{"formula": "Al4Cu2Fe", "sg": "R-3m, rhombohedral", "xc": "DFT (r2SCAN)", "bulk modulus [GPa]": 120}